As2 Cu1 P2 Pd5 (Fmm2); r²SCAN+rVV10 (remark: doubtful: it includes the strain energy of another functional's geometry); ΔE_mix vs. Pmm2 Cu3PAs and Pmm2 Pd3PAs 12.35 meV per atom